Calculated properties

DD-r²SCAN gives the calcium-vacancy pair (CaAl–VN) in wurtzite AlN (total magnetization (μB): 1 for q = +1, 0 for q = 0) (remark: such barriers missed their lab check, and real ones can be far lower) a Marcus capture barrier (electron capture at charge +1) of 1.76 eV and a Marcus capture barrier (hole capture at charge 0) of 0.21 eV.

r2SCAN gives zirconium replacing yttrium (ZrY) in cubic Y2O3 [No. 206] (on Y bonded to 6 O at 2.28 Å on average, magnetization 0 μB per cell at charge +1 and 1 μB per cell at charge 0, not the lowest-energy form at charge +1) (remark: the host also self-traps holes; from an extrapolated curve; such barriers missed their lab check, and real ones can be far lower) a Marcus capture barrier (hole capture at charge 0) of 2.17 eV.

DD-r²SCAN gives sodium replacing gallium (NaGa) in beta-Ga2O3 [No. 12] (at the Ga site with 6 O neighbors (average distance 2.00 Å), spin moment 2 μB in the +2 charge state and 1 μB in the +1 charge state) (remark: the host also self-traps holes; such barriers missed their lab check, and real ones can be far lower) a Marcus capture barrier (hole capture at charge +1) of 0.00 eV.

DD-r²SCAN gives arsenic on the boron site (AsB) in cubic BAs (total magnetization (μB): 1 for q = +1, 0 for q = 0) (remark: such barriers missed their lab check, and real ones can be far lower) a Marcus capture barrier (electron capture at charge +1) of 1.26 eV.

DD-r²SCAN gives the vacancy-vacancy pair (VO–VO) in ZrHfO4 [No. 7] (on the O site with 2 Hf + 2 Zr neighbours at a mean 2.19 Å and the O site with 2 Hf + 2 Zr neighbours at a mean 2.19 Å, net spin 0 μB at charge 0 and 1 μB at charge -1, metastable configuration at charge 0) (remark: one charge is never the lowest (negative U); such barriers missed their lab check, and real ones can be far lower) a Marcus capture barrier (electron capture at charge 0) of 0.03 eV.

HISS predicts that zinc replacing tin (ZnSn) in rutile SnO2 [No. 136] (total magnetization (μB): 3 for q = +1, 2 for q = 0) (remark: the same atoms are lower as another defect; such barriers missed their lab check, and real ones can be far lower) has a Marcus capture barrier (electron capture at charge +1) of 0.40 eV, a classical capture barrier from the configuration-coordinate curves (hole capture at charge 0) of 0.00 eV and a Marcus capture barrier (hole capture at charge 0) of 0.00 eV.

r2SCAN predicts that the magnesium-vacancy pair (MgZn–VO) in wurtzite ZnO (total magnetization (μB): 1 for q = +1, 0 for q = 0) (remark: one charge is never the lowest (negative U); the pair isn't bound at some charges; from an extrapolated curve; such barriers missed their lab check, and real ones can be far lower) has a Marcus capture barrier (electron capture at charge +1) of 0.01 eV, a classical capture barrier from the configuration-coordinate curves (hole capture at charge 0) of 0.04 eV and a Marcus capture barrier (hole capture at charge 0) of 0.04 eV.